Simulation summary

rhombohedral Bi$_{2}$Te$_{3}$ (R$\bar{3}$m), zinc at an interstitial site by HSE06 → closest zinc–tellurium distance, charge state +2 2.59 Å